intermetallic Re6GaIr (P4/mmm), m/n superlattice, m = 1, n = 1
functional: SCAN
remark: doubtful: it includes the strain energy of another functional's geometry
formation energy: 0.1 eV/atom

SnGe3TeSe2S (Pm), m/n superlattice, m = 1, n = 1
functional: rev-vdW-DF2
hole mass (harmonic mean over directions): 0.379 m_e

PtSe2 (platinum selenide), 2D slab, bilayer, parallel stacking, Se over Se
functional: PW91
electron affinity: 4.6 eV

intermetallic LaThZn4 (Pmmm), m/n superlattice, m = 1, n = 1
functional: MACE-MPA-0 (machine-learned potential)
formation energy: -0.3 eV/atom

InGaS2 (indium gallium sulfide), 2D slab, two monolayers in the same orientation, sulfur above indium
functional: HSE06
remark: doubtful
electron affinity: 4.4 eV

HfSTe, 2D slab
functional: optB86b-vdW
remark: doubtful: it includes the strain energy of another functional's geometry
formation energy: -1.2 eV/atom

SnS2 (tin sulfide), 2D slab, bilayer, 0° twist, S over deeper-lying S
functional: LDA
calculated band gap: 1.3 eV

CdI2 (cadmium iodide), 2D slab, bilayer, 180° twist, I above subsurface I
functional: r2SCAN
ionization energy: 6.6 eV

HfZrCN (P-6m2), m/n superlattice, m = 2, n = 2
functional: PBE
formation energy: -1.2 eV/atom

Co2Ir2NiCu3 (P2), 1 + 1 superlattice
functional: MACE-MPA-0 (machine-learned potential)
bulk modulus: 196 GPa

intermetallic SrPtAl (P-6m2)
functional: PBEsol
volume: 24 Å³/atom

AlInGa2N2As2 (Pc), 2 + 2 superlattice
functional: PBE
density: 5.280 g/cm³
mean distance to the nearest neighbour: 2.119 Å
lattice constant a: 6.156 Å
lattice constant b: 7.410 Å
lattice constant c: 6.331 Å
β of the conventional cell: 90.02 °